Within rev-vdW-DF2, Ru(C2H5)Cp(CO)2 adsorbed on Ru(0001) precovered with 7.5 O per nm² (A = 1.59 nm²) (remark: an adsorbed state may be short-lived) is found to have a shortest bond from adsorbate Ru to surface Ru of 2.85 Å, a shortest bond from adsorbate C to surface Ru of 2.19 Å, a shortest bond from adsorbate O to surface Ru of 2.13 Å, a longest Ru-C bond length within the adsorbate of 2.32 Å, a longest C-C bond length within the adsorbate of 1.51 Å and a C-O bond length within the adsorbate of 1.25 Å.